Computed values

Crystal  Space group  Theory  Remark  Magnetization M [μB per atom]  experiment
Ti₂Rh₂CoCuAl₂  P-4m2, No. 115  PBEsol+SOC  -  0.15  -
Cu3Au-type CrPt₃  -  BEEF-vdW  -  0.69  saturation moment per atom = 0.545 μB (Cu3Au type, 0 K, ordered state)
Ba₃SrFe₂O₆  C2, No. 5  DFT-LDA  -  0.49  -
HfTiBr₆  Fm-3m, No. 225  TPSS  not the ground state  0.25  -